{"compound": "Ag7Cu", "space_group": "Cmmm", "system": "(100) surface, 19.4 Å film", "method": "r2SCAN", "γ_surf [J m⁻²]": 1.1}
{"compound": "SnGe4Si", "space_group": "Cm, monoclinic", "system": "(010) face, 8.2 Å film, hydrogen-capped", "method": "GAM", "IP [eV]": 4.4}